DFT-r2SCAN predicts that Ag2LiSi (Fm-3m) has a mean density of states in a window of roughly ±0.2 eV centred on EF of 0.234 states/eV per atom and an average Fermi velocity of 11.32 10⁵ m/s.
HISS gives CrMgTi2 (P4/mmm) a mean density of states in a window of roughly ±0.2 eV centred on EF of 0.212 states/eV per atom, an average Fermi velocity of 2.290 10⁵ m/s, an elastic stiffness coefficient c11 of 259.4 GPa, an elastic stiffness coefficient c12 of 36.22 GPa, an elastic stiffness coefficient c13 of 62.65 GPa and an elastic stiffness coefficient c33 of 121.1 GPa.
WC gives InNTi3 (Pmmm) a mean density of states in a window of roughly ±0.2 eV centred on EF of 0.750 states/eV per atom.
DFT-r2SCAN predicts that SrNiSiN (P4/nmm) (on the lattice of SrNiGeN) (remark: doubtful) has a mean density of states in a window of roughly ±0.2 eV centred on EF of 0.290 states/eV per atom.
r2SCAN+SOC gives Al3Hf (Pm-3m) (at p = 12 GPa) a mean density of states in a window of roughly ±0.2 eV centred on EF of 0.381 states/eV per atom.
DFT-PBEsol gives Ti2N (P-3m1) (+1.2% shear strain between [11-20] and [1-100]) a mean density of states in a window of roughly ±0.2 eV centred on EF of 1.076 states/eV per atom, an average Fermi velocity of 2.105 10⁵ m/s, an E(ε) − E(0) of 0.790 meV atom⁻¹ and a τ_shear of 1.818 GPa.
HISS gives Ba2GaHg3 (Pmm2) (at the lattice parameters of Ba2Ag3Ga) (remark: doubtful) a mean density of states in a window of roughly ±0.2 eV centred on EF of 0.615 states/eV per atom.
DFT-r2SCAN predicts that AlN3Zr2 (Immm) has a mean density of states in a window of roughly ±0.2 eV centred on EF of 0.243 states/eV per atom.
WC predicts that Pd3S2 (R32) has a mean density of states in a window of roughly ±0.2 eV centred on EF of 0.356 states/eV per atom.
PBEsol+SOC predicts that S3SeVW (P3m1) has a mean density of states in a window of roughly ±0.2 eV centred on EF of 0.375 states/eV per atom, a maximum spin magnetic moment on a single atom of 0.663 Bohr magnetons and a max. abs. orbital moment on a single atom of 0.003 Bohr magnetons.
DFT-r2SCAN gives C2N3Nb4W (P-6m2) a mean density of states in a window of roughly ±0.2 eV centred on EF of 0.345 states/eV per atom.
DFT-HSE06 predicts that GaNSr2Ti (P4/mmm) has a mean density of states in a window of roughly ±0.2 eV centred on EF of 0.243 states/eV per atom, a spin polarization near the Fermi level of 23.81 % and a maximum spin magnetic moment on a single atom of 0.782 Bohr magnetons.
DFT-HSE06 predicts that MoSnY (P4/nmm) has a mean density of states in a window of roughly ±0.2 eV centred on EF of 0.885 states/eV per atom.
DFT-r2SCAN predicts that MgNZr3 (Pmmm) (-3.6% isotropic strain within the (100) plane) has a mean density of states in a window of roughly ±0.2 eV centred on EF of 0.484 states/eV per atom, an E(ε) − E(0) of 41.51 meV atom⁻¹ and an avg. in-plane stress (+ = tension) of -10.29 GPa.
SCAN+rVV10 predicts that PtAl4Si (P4/mmm) has a mean density of states in a window of roughly ±0.2 eV centred on EF of 0.245 states/eV per atom.
DFT-PBEsol predicts that HfRu3Zr2 (P4/mmm) has a mean density of states in a window of roughly ±0.2 eV centred on EF of 0.288 states/eV per atom, a Hill-averaged shear modulus GH of 90.69 GPa, a polycrystalline Young's modulus (Hill) of 236.8 GPa, an elastic stiffness coefficient c11 of 368.8 GPa, an elastic stiffness coefficient c12 of 117.1 GPa and an elastic stiffness coefficient c13 of 121.7 GPa.
SOGGA predicts that LaRhAs (I41md) has a mean density of states in a window of roughly ±0.2 eV centred on EF of 0.554 states/eV per atom.
AM05 gives PdGeTe (F-43m) a mean density of states in a window of roughly ±0.2 eV centred on EF of 0.204 states/eV per atom, an average Fermi velocity of 5.457 10⁵ m/s, a Hill-averaged shear modulus GH of 20.68 GPa, a polycrystalline Young's modulus (Hill) of 57.59 GPa, an elastic stiffness coefficient c11 of 126.9 GPa and an elastic stiffness coefficient c12 of 69.96 GPa.
DFT-HSE06 gives As2Au2BaLa (P-3m1) (at the lattice parameters of BaLaNi2As2) a mean density of states in a window of roughly ±0.2 eV centred on EF of 0.261 states/eV per atom.
DFT (LDA) predicts that As2BGaIn2Sb2 (Pmm2) (at the lattice parameters of In2GaBSb2P2) has a mean density of states in a window of roughly ±0.2 eV centred on EF of 0.110 states/eV per atom.
HISS predicts that MgRh3V2 (P4/mmm) (at the lattice parameters of MgTi2Rh3) has a mean density of states in a window of roughly ±0.2 eV centred on EF of 0.421 states/eV per atom, a spin polarization near the Fermi level of 51.12 % and a maximum spin magnetic moment on a single atom of 1.912 Bohr magnetons.
r2SCAN+D3(BJ) gives AlCaGa2Mg (I-4m2) a mean density of states in a window of roughly ±0.2 eV centred on EF of 0.217 states/eV per atom.
DFT-r2SCAN gives AuCu3N (Pm-3m) a mean density of states in a window of roughly ±0.2 eV centred on EF of 0.434 states/eV per atom, a polarization-averaged intraband plasma energy of 4.782 eV and a direction-averaged ρλ of 12.12 10⁻¹⁶ Ω m².
DFT-r2SCAN gives Al7La2Mg (P-4m2) a mean density of states in a window of roughly ±0.2 eV centred on EF of 0.508 states/eV per atom.
DFT-PBEsol gives In4N3Sb (P3m1) a mean density of states in a window of roughly ±0.2 eV centred on EF of 0.244 states/eV per atom.
DFT-PBEsol predicts that InMgSc2 (P4/mmm) has a mean density of states in a window of roughly ±0.2 eV centred on EF of 0.890 states/eV per atom, an average Fermi velocity of 2.639 10⁵ m/s, a Hill-averaged shear modulus GH of 38.59 GPa, a polycrystalline Young's modulus (Hill) of 96.31 GPa, an elastic stiffness coefficient c11 of 113.5 GPa and an elastic stiffness coefficient c12 of 19.63 GPa.
MS0 gives 1T-Te2Zr (P-3m1) (+4.5% strain along [1-100], no Poisson relaxation) a mean density of states in a window of roughly ±0.2 eV centred on EF of 0.195 states/eV per atom and an average Fermi velocity of 3.472 10⁵ m/s.
DFT-PBEsol gives Pt2AgCu3 (P4/mmm) a mean density of states in a window of roughly ±0.2 eV centred on EF of 0.507 states/eV per atom, a Hill-averaged shear modulus GH of 64.09 GPa, a polycrystalline Young's modulus (Hill) of 172.8 GPa, an elastic stiffness coefficient c11 of 290.1 GPa, an elastic stiffness coefficient c12 of 126.2 GPa and an elastic stiffness coefficient c13 of 171.3 GPa.
HSEsol gives AlBAsSb (R3m) (at 4 GPa) a mean density of states in a window of roughly ±0.2 eV centred on EF of 0.229 states/eV per atom and an average Fermi velocity of 11.80 10⁵ m/s.
PBEsol+SOC gives F6FeV (Fm-3m) (remark: not the ground state; doubtful: the cells may be in different spin or electronic states, so their differences needn't come from the stated change) a mean density of states in a window of roughly ±0.2 eV centred on EF of 1.545 states/eV per atom.
DFT (LDA) predicts that Ir4Ni (R-3m) has a mean density of states in a window of roughly ±0.2 eV centred on EF of 1.190 states/eV per atom.
DFT (LDA) predicts that GaTaV2 (P4/mmm) has a mean density of states in a window of roughly ±0.2 eV centred on EF of 0.769 states/eV per atom and an average Fermi velocity of 2.583 10⁵ m/s.